Computed values

compound	system	method	remark	result
splitting of surface-bound PH into adsorbed hydrogen and phosphorus atoms on Ru(0001)	-	r2SCAN+rVV10//rev-vdW-DF2	the same calculation in rev-vdW-DF2 missed its lab check	reaction barrier measured from the adsorbed reactant 0.19 eV
CH$_2$C(ads) → CHC(ads) + H(ads) on Si-terminated Mo$_3$Si(110)	-	RPBE//rev-vdW-DF2	-	reaction barrier measured from the adsorbed reactant 1.20 eV
the reaction Ta(CH3O)3(NH2)* → Ta(CH3O)3(NH)* + H* on N-terminated ε-TaN(10-11)	-	RPBE//rev-vdW-DF2	a stray imaginary mode, so a lower structure may lie near	reaction barrier measured from the adsorbed reactant 1.02 eV
dissociation of adsorbed C$_2$H$_4$ into adsorbed CH$_2$CH and H on Rh(111)	-	RPBE//rev-vdW-DF2	-	reaction barrier measured from the adsorbed reactant 0.62 eV; E$_{TS}$ relative to the gas-phase reactant 0.10 eV
the reaction CoH(PF2)(PF3)2* → Co(PF2)(PF3)2* + H* on Al/Co-terminated CoAl(110)	-	RPBE//rev-vdW-DF2	the program warned about an electronic state	reaction barrier measured from the adsorbed reactant 0.10 eV
dissociation of adsorbed Ti(CH$_2$)(CH$_3$) to adsorbed Ti(CH$_3$) and CH$_2$ on Si-terminated TiSi(210) (lattice constants b < c < a)	-	optB88-vdW//rev-vdW-DF2	the same calculation in rev-vdW-DF2 missed its lab check	reaction barrier measured from the adsorbed reactant 0.77 eV
the reaction CH2CHCH* → CHCHCH* + H* on N/Ti-terminated TiN(100)	-	r2SCAN+rVV10//rev-vdW-DF2	the same calculation in rev-vdW-DF2 missed its lab check	reaction barrier measured from the adsorbed reactant 1.56 eV
dissociation of adsorbed CH$_3$C(CH$_2$)(CH$_3$)NH$_2$ into adsorbed CH$_3$C(CH)(CH$_3$)NH$_2$ and H on Mo(110)	-	RPBE//rev-vdW-DF2	-	reaction barrier measured from the adsorbed reactant 0.59 eV
dissociation of adsorbed CH$_3$CH$_2$CH$_2$CH$_2$ into adsorbed CH$_3$CH$_2$CH$_2$CH and H on Ir(111)	-	r2SCAN+rVV10//rev-vdW-DF2	the same calculation in rev-vdW-DF2 missed its lab check	reaction barrier measured from the adsorbed reactant 0.30 eV
surface decomposition of CH$_3$CHCH* to CH$_3$CCH* + H* on the Al termination of θ-CuAl$_2$(001)	-	rev-vdW-DF2	this method missed its lab check	reaction barrier measured from the adsorbed reactant 1.07 eV
HF* dissociation into F* + H* over Si-terminated PtSi(011) (axis order b < a < c)	-	rev-vdW-DF2	this method missed its lab check	reaction barrier measured from the adsorbed reactant 0.27 eV; E$_{TS}$ relative to the gas-phase reactant 0.04 eV
Al(N(CH$_3$)$_3$)* → Al* + N(CH$_3$)$_3$* on the W(110) surface	-	rev-vdW-DF2	this method missed its lab check; the barrier may be too low, as DFT didn't follow the whole path	reaction barrier measured from the adsorbed reactant 1.00 eV
the reaction CH3N* → CH2N* + H* on Si-terminated tetragonal WSi2(112)	-	rev-vdW-DF2	this method missed its lab check; the surface itself rearranges	reaction barrier measured from the adsorbed reactant 1.42 eV
dissociation of adsorbed CH$_3$ into adsorbed CH$_2$ and an adsorbed H atom on Si-terminated MnP-type RhSi(011) (axes b < a < c)	-	r2SCAN+rVV10//rev-vdW-DF2	the same calculation in rev-vdW-DF2 missed its lab check	reaction barrier measured from the adsorbed reactant 1.33 eV
the reaction CH2OH* → CHOH* + H* on Co(0001)	-	optB88-vdW//rev-vdW-DF2	the same calculation in rev-vdW-DF2 missed its lab check	reaction barrier measured from the adsorbed reactant 0.50 eV
splitting of chemisorbed MoOI into adsorbed MoI and an oxygen adatom on Si-terminated MoSi$_2$(112) with the tetragonal structure	-	r2SCAN+rVV10//rev-vdW-DF2	the same calculation in rev-vdW-DF2 missed its lab check	reaction barrier measured from the adsorbed reactant 1.14 eV
reaction MeCpH* → (MeCp)* + H* on Sc/Si-terminated ScSi(010) (axes c < a < b)	MeCpH: 1-methylcyclopentadiene	optB88-vdW//rev-vdW-DF2	the same calculation in rev-vdW-DF2 missed its lab check	reaction barrier measured from the adsorbed reactant 0.25 eV; E$_{TS}$ relative to the gas-phase reactant -1.32 eV
the reaction SiICH3* → CH3* + SiI* on Si-terminated NbSi2(10-12)	-	r2SCAN+rVV10//rev-vdW-DF2	the same calculation in rev-vdW-DF2 missed its lab check; the surface itself rearranges	reaction barrier measured from the adsorbed reactant 1.11 eV
CH$_3$C(CH$_2$)NCH(ads) → CH$_3$C(CH)NCH(ads) + H(ads) on Si-terminated CoSi$_2$(111)	-	rev-vdW-DF2	this method missed its lab check	reaction barrier measured from the adsorbed reactant 0.38 eV
surface reaction CH$_3$NH_ads → CH$_3$N_ads + H_ads on C54-type TiSi$_2$(131) terminated by both Si and Ti atoms (axis convention a < b < c)	-	optB88-vdW//rev-vdW-DF2	the same calculation in rev-vdW-DF2 missed its lab check	reaction barrier measured from the adsorbed reactant 1.08 eV
CH$_3$CCC(CH$_3$)O(ads) → CH$_3$CCCCH$_3$(ads) + O(ads) on Al-terminated RuAl(100)	-	r2SCAN+rVV10//rev-vdW-DF2	the same calculation in rev-vdW-DF2 missed its lab check	reaction barrier measured from the adsorbed reactant 0.95 eV; E$_{TS}$ relative to the gas-phase reactant -1.97 eV
dissociation of adsorbed cyclo[C(CCH$_3$)CHCHCHCH] into cyclo[C(CCH$_3$)CCHCHCH]* and H* on Al/Ni-terminated NiAl(110)	-	rev-vdW-DF2	this method missed its lab check	reaction barrier measured from the adsorbed reactant 0.54 eV
decomposition CHNH* → CNH* + H* over Al-terminated γ-TiAl(110)	-	rev-vdW-DF2	this method missed its lab check	reaction barrier measured from the adsorbed reactant 0.28 eV
the reaction Mo(CH3C(CH2)(CH3)N)* → Mo* + CH3C(CH2)(CH3)N* on Si-terminated Mo5Si3(110)	-	optB88-vdW//rev-vdW-DF2	the same calculation in rev-vdW-DF2 missed its lab check	reaction barrier measured from the adsorbed reactant 0.92 eV